Simulation summary

According to r²SCAN0, Mg2CdZn3Se6 [P3m1, #156] (in the Mg2CdZn3S6 lattice) has a computed direct gap E_g,dir of 3.828 eV.